Q: What does r2SCAN give for an O atom (neighbours Ga at 1.87 Å (which has 4 O), Zn at 2.01 Å (4 O), In at 2.20 Å (5 O); 3.89 Å from the defect) at an O vacancy holding one H (charge -1; as H on metal; the missing O was bonded to 3 In and 1 Ga; nearest metals Ga at 2.0 Å, In at 2.2 Å, In at 2.3 Å, In at 2.7 Å and In at 3.0 Å) in amorphous InGaZnO₄ with a low mass density of 5.53 g cm⁻³ (remark: not checked against measurements; a learned potential made the glass; metals trap two of the electrons, and in HSE06 such forms are almost never as stable as charge +1; without the cell's charged background, about 0.2 eV higher per unit of positive charge; with the core hole its sign may differ)?
A: The O 1s binding energy shift in the initial-state approximation, relative to the O mean in the pristine film is -0.12 eV and the initial-state O 1s core-level shift (CLS) from the same atom's binding energy in the pristine structure is 0.27 eV.